{"formula": "orthorhombic Li₄BeWN₄", "sg": "Pmmn", "xc": "a learned potential, on a structure that the potential relaxed and DFT didn't", "mean atomic volume of the structure optimised with a machine-learned potential and not with DFT [Å^3/atom]": 9.71, "MLFF formation energy E_form of the MLFF-optimised structure without DFT re-optimisation [eV/atom]": -0.785, "MLIP energy above competing phases (MLIP-relaxed structure, no DFT relaxation) [meV atom⁻¹]": 73}
{"formula": "ZrNb5As3Se11", "sg": "Cm", "xc": "a learned potential, on a structure that the potential relaxed and DFT didn't", "mean atomic volume of the structure optimised with a machine-learned potential and not with DFT [Å^3/atom]": 18.99, "MLFF formation energy E_form of the MLFF-optimised structure without DFT re-optimisation [eV/atom]": -0.885, "MLIP energy above competing phases (MLIP-relaxed structure, no DFT relaxation) [meV atom⁻¹]": 51}
{"formula": "Sc3Se3S", "sg": "P63/m", "xc": "a learned potential, on a structure that the potential relaxed and DFT didn't", "mean atomic volume of the structure optimised with a machine-learned potential and not with DFT [Å^3/atom]": 24.87, "MLFF formation energy E_form of the MLFF-optimised structure without DFT re-optimisation [eV/atom]": -1.923, "MLIP energy above competing phases (MLIP-relaxed structure, no DFT relaxation) [meV atom⁻¹]": 84}
{"formula": "tetragonal CsRhPt₃P₂", "sg": "P4/nmm", "xc": "a learned potential, on a structure that the potential relaxed and DFT didn't", "mean atomic volume of the structure optimised with a machine-learned potential and not with DFT [Å^3/atom]": 19.73, "MLFF formation energy E_form of the MLFF-optimised structure without DFT re-optimisation [eV/atom]": -0.509, "MLIP energy above competing phases (MLIP-relaxed structure, no DFT relaxation) [meV atom⁻¹]": 10}
{"formula": "NiBeSi", "sg": "F-43m", "xc": "a learned potential, on a structure that the potential relaxed and DFT didn't", "mean atomic volume of the structure optimised with a machine-learned potential and not with DFT [Å^3/atom]": 11.82, "MLFF formation energy E_form of the MLFF-optimised structure without DFT re-optimisation [eV/atom]": -0.208, "MLIP energy above competing phases (MLIP-relaxed structure, no DFT relaxation) [meV atom⁻¹]": 173}
{"formula": "hexagonal KPt₄Ge", "sg": "P-6m2", "xc": "a learned potential, on a structure that the potential relaxed and DFT didn't", "mean atomic volume of the structure optimised with a machine-learned potential and not with DFT [Å^3/atom]": 18.42, "MLFF formation energy E_form of the MLFF-optimised structure without DFT re-optimisation [eV/atom]": -0.183, "MLIP energy above competing phases (MLIP-relaxed structure, no DFT relaxation) [meV atom⁻¹]": 76}
{"formula": "tetragonal GeNbTe", "sg": "P4/nmm", "xc": "a learned potential, on a structure that the potential relaxed and DFT didn't", "mean atomic volume of the structure optimised with a machine-learned potential and not with DFT [Å^3/atom]": 21.05, "MLFF formation energy E_form of the MLFF-optimised structure without DFT re-optimisation [eV/atom]": -0.431, "MLIP energy above competing phases (MLIP-relaxed structure, no DFT relaxation) [meV atom⁻¹]": 73}